* tetragonal Ca4Ni3Bi8 (space group P-4m2, No. 115): r²SCAN+rVV10 mean density of states in a window of roughly ±0.4 eV centred on EF 0.627 states/eV per atom
* rhombohedral TlCoB2O6 (space group R-3, No. 148): r2SCAN cell parameter a 4.692 Å, unit-cell edge length c 15.02 Å
* monoclinic Ga2Al3AsSb4 (010) (space group Cm, No. 8), 4.3 Å slab: HSE06 CBM depth below vacuum 3.51 eV
* orthorhombic VCr3 (001) (space group Cmcm, No. 63), 4.0 Å slab: r2SCAN specific surface energy 3.39 J m-2
* monoclinic SrTlO2Br (010) (space group P21/m, No. 11), 8.7 Å slab: HSE06 calculated E_gap 3.51 eV
* tetragonal Co2Cu2Al (001) (space group I4/mmm, No. 139), 14.2 Å slab: PBEsol+DMFT largest screened d-shell local moment in the paramagnetic phase 0.600 Bohr magnetons, largest instantaneous d-electron local moment 1.449 Bohr magnetons, effective mass enhancement 1.901
* LaYO2Te (space group I4mm), (100) surface, 8.0 Å film: TASK IP 2.48 eV
* tetragonal RbK2PtO4 (100) (space group I-4m2, No. 119), 9.5 Å slab: r2SCAN mean NN distance 2.182 Å, film thickness (nucleus to nucleus) 8.510 Å, shortest nearest-neighbor distance 1.838 Å
* cubic Mn2FeSn (110) (space group F-43m, No. 216), 4.2 Å slab: HISS net spin moment 2.93 μB/atom
* trigonal BaCaZn2Sn2 (11-20) (space group P-3m1, No. 164), 4.7 Å slab: PBEsol mean density of states in a window of roughly ±0.2 eV centred on EF 0.351 states/eV per atom
* monoclinic AgBS2 (100) (space group P21, No. 4), 13.0 Å slab: LDA (remark: doubtful: it includes the strain energy of another functional's geometry) specific surface energy 0.24 J m-2
* tetragonal MnSn2 (space group I4/mcm, No. 140), Lu dopant on a Sn site, 1 out of 16: r2SCAN (remark: doubtful) substitution energy -1.21 eV
* Sr2CaI6, 2D slab: LDA IP 6.89 eV
* tetragonal MnAg3S4 (100) (space group I-42m, No. 121), 11.2 Å slab: LDA calculated E_gap 0.00 eV
* monoclinic Ru2BiPb3 (space group C2/m, No. 12): PET-MAD-S 1.6 (machine-learned potential) (remark: doubtful) Debye temperature from elastic constants 193.3 K
* orthorhombic ScMo5 (100) (space group Cmmm, No. 65), 11.1 Å slab: HISS calculated E_gap 0.00 eV
* monoclinic Pb3SnSSe3 (010) (space group Cm, No. 8), 10.6 Å slab: PBEsol IP 4.42 eV
* rhombohedral BeZn3S2Se2 (space group R3m, No. 160): PBEsol formation enthalpy -0.77 eV per atom
* trigonal LiTlZnSe2 (space group P3m1, No. 156): LAK (remark: doubtful: it includes the strain energy of another functional's geometry) formation enthalpy -0.89 eV per atom
* monoclinic TiHf2TaSe8 (space group C2/m, No. 12): MS-B86bl mean density of states in a window of roughly ±0.4 eV centred on EF 0.328 states/eV per atom
* hexagonal YPd3Al2 (space group P63/mmc, No. 194), neutral Al vacancy defect, 36 atoms/cell: optPBE-vdW mean density of states in a window of roughly ±0.4 eV centred on EF 0.464 states/eV per atom
* monoclinic ordered Ge0.125Si0.875 (space group C2/m, No. 12), neutral Si vacancy defect (site 1 of 7), 48-atom host supercell, Ge-rich regime: HSE06 (remark: doubtful: it includes the strain energy of another functional's geometry) defect formation energy 4.37 eV
* monoclinic Ca3NiCu (space group P21/m, No. 11): r2SCAN volume 25.3 Å³ per atom
* orthorhombic In4Bi2SeS (space group F222, No. 22): HISS mean density of states in a window of roughly ±0.4 eV centred on EF 0.248 states/eV per atom, mixing energy relative to In2BiSe and In2BiS in the I41/amd structure 1.739 meV/atom
* orthorhombic Ba2TiS3Se (space group Immm, No. 71): optB88-vdW calculated E_gap 0.00 eV
* CdHgZn2Te4 (space group P-4m2), Se substituting for Te (next to 2 Hg and 2 Zn), 6.25% Se: RS-DDH calculated max. energy gap near EF 1.099 eV, calculated energy of the lowest unoccupied state relative to the highest occupied state 1.099 eV
* Y8CSe3S4 (space group R-3m), neutral C-on-S antisite (site 2 of 2), 32-atom cell, from the pure elements: MS0 (remark: doubtful: it includes the strain energy of another functional's geometry) defect formation energy 2.46 eV
* tetragonal TaMo2 (110) (space group P4/mmm, No. 123), 6.7 Å slab: LDA (VWN) (remark: doubtful: it includes the strain energy of another functional's geometry) specific surface energy 3.33 J m-2
* orthorhombic NbRuAu (space group Cmcm, No. 63), neutral Nb vacancy defect, 36-atom simulation cell, with respect to the elemental phases: HSE06 (remark: doubtful: it includes the strain energy of another functional's geometry) defect formation energy 3.13 eV
* hexagonal YNiP (space group P63/mmc, No. 194): PBEsol+DMFT largest screened d-shell local moment in the paramagnetic phase 0.036 Bohr magnetons, largest instantaneous d-electron local moment 0.981 Bohr magnetons
* BaCaPb (space group P4/nmm): SevenNet-0 (machine-learned potential) (remark: doubtful: it relaxed to a cell whose proportions differ from the given one's by over 8%) formation enthalpy -0.62 eV per atom
* TaRh2Zn (space group I4/mmm), (100) surface, 8.1 Å film: HSE06 calculated E_gap 0.00 eV